Simulation summary

H2 adsorbed on a full inhibitor layer of bis(dimethylamino)dimethylsilane (bound by SiMe2(NMe2)2 + H* → SiC4H12N* + C2H7N; 0.7 per nm²) on methylated amorphous SiO2 (a model of SiOCH), with 2.8 Si-CH3 and 1.4 OH per nm² (1.45 nm² cell, gas at 10 Pa) was studied in transition-state theory on HSE06-D3(BJ)//r2SCAN+rVV10 (remark: r2SCAN+rVV10 missed its lab check on layers' densities and losses; one patch of a glass that a learned potential made; the slab may have a lower form), where its common logarithm of the fraction of sites occupied by the intact molecule at equilibrium at 250 °C, disregarding reactions equals -7.4.